Calculated properties

B₂GaO₆Sc(10-14) surface in R-3, top layer O, then O and ScGaB₂O₂, from the bulk band edges by r²SCAN → ionization potential 7.90 eV
Bi2Ti2O7 in C2/m, Ti vacancy by r²SCAN with HSE06 band edges (remark: further charges may be stable) → ZPL position for electron capture by a center of charge -1 2.41 eV, relaxation energy for electron capture in charge state -1 1.71 eV